First-principles data

formula	symmetry	functional	ΔE_f [eV/atom]
hexagonal Al3 Au1 Si2 Zr3	P-62m, hexagonal	DFT-LDA	-0.71